r²SCAN shifted to the HSE06 gap run on TlPd2F5 (Imma) finished: calculated onset above band gap = 0.33 eV, onset of direct absorption at 10 per μm = 3.86 eV, direct absorption at 589 nm = 0.00 per μm, efficiency of an ideal solar cell 0.5 μm thick by direct absorption = 7.8 %
DFT-r2SCAN run on Mg2Zn5Ga3 (Ibam) finished: interband ε2 (3 eV) = 19, interband ε2 (5 eV) = 3.1
DFT-r2SCAN run on orthorhombic Sr6SnGe2 (Immm, orthorhombic) finished: resistivity times mean free path along worst axis = 295 ×10⁻¹⁶ Ω m², spin polarisation of current = -7 %
DFT-r2SCAN run on tetragonal La2IrO5 (I4/m, tetragonal) finished: gap slope with pressure = -14.5 meV/GPa, calculated gap slope with log volume = 1.91 eV, calculated least direct gap slope with log volume = 1.28 eV, log moment slope with log volume = 0.77, hydrostatic bulk modulus = 132 GPa
DFT-HSE06 run on monoclinic Hg3USe2F6 (C2/m, monoclinic) finished: calculated least direct gap = 0.95 eV
DFT-r2SCAN run on orthorhombic Sr2Cu4Al5 (Fmmm, orthorhombic) finished: states at the Fermi level = 0.35 per eV per atom
r²SCAN+rVV10 run on Rb2Cr2GeSe6 (C2/m) finished: volume = 26.1 Å³ per atom
r²SCAN+rVV10 shifted to the HSE06 gap run on Mg2SnSiAs4 (I-4) finished: refractive index at 589 nm (across c) = 3.58, refractive index at 589 nm (along c) = 3.69